First-principles data

We ran GGA-PBE on Ge3 Pt4 Si1 (Pm, monoclinic) (-1.2% (001) biaxial strain) and found that its average volume per atom is 18 Å3/atom.
When the Nb-Mo compound NbMo (Pm-3m, cubic) is calculated with MS2, the D(E) averaged from about 0.2 eV below to about 0.2 eV above EF is 0.583 states/eV per atom, the mean Fermi velocity ⟨vF⟩ is 8.409 10⁵ m/s, the directionally averaged bare plasma frequency is 8.276 eV and the direction-averaged ρλ is 6.440 10⁻¹⁶ Ω m².
We ran PBE+D3(BJ) on HfZrCl8 (P2) (+3% biaxial strain in the (001) plane) and found that its average volume per atom is 29 Å3/atom.
We ran GGA-PBE on Ge5 Si3 (P-43m, cubic) (+1% (001) biaxial strain, out-of-plane dimension fixed) (remark: without LO-TO splitting) and found that its highest phonon wavenumber at q = 0 (without LO–TO splitting) is 385 1/cm.
We ran GGA-PBE on AgCrTe2 (silver chromium telluride) (R3m, rhombohedral) (+1% (0001) biaxial strain) and found that its computed electronic band gap is 0.0 eV.
When Zr3TiO8 (Pmm2) is calculated with LDA, the E_form is -3.7 eV per atom.
We ran LAK on Ni2AgSn (Fm-3m) and found that its average volume per atom is 15 Å3/atom.
When WSnO4 (tungsten tin oxide) (Pnna, orthorhombic) (+2.4% (010) biaxial strain) is calculated with r²SCAN, the longest Sn–X distance (X = first-shell neighbor) is 2.390 Å and the ε⊥ (normal to the (010) plane) is -1.337 %.
We ran RPBE on ScMn6Ge6 (scandium manganese germanide) (P6/mmm, hexagonal) (remark: doubtful: it includes the strain energy of another functional's geometry) and found that its E_form is -0.3 eV per atom.
We ran CHGNet 0.3.0 (machine-learned potential) on Ge3 Si5 (Amm2, orthorhombic) (+4.5% (001) biaxial strain) and found that its average volume per atom is 22 Å3/atom.
We ran HSE06@PBE on Ag3 Br1 Cl5 Li3 (P3m1, trigonal) and found that its computed electronic band gap is 2.8 eV.
We ran GGA-PBEsol on WC-type MoN (P-6m2, hexagonal) (-3% (10-10) biaxial strain, out-of-plane dimension fixed) and found that its lowest optical phonon frequency at Γ (imaginary shown as negative) is 563.4 1/cm.